Formula; Symmetry; Case; Functional; Remark; Result
monoclinic ordered Si0.5Ge0.5SSe; P21; -; BEEF-vdW; -; mean electron mass 1.38 m_e
tetragonal zirconium monosulfide (ZrS); P4/nmm; biaxial ε∥ = -1.6%, (110) plane; rev-vdW-DF2; doubtful; mean Fermi velocity 5.062 10⁵ m/s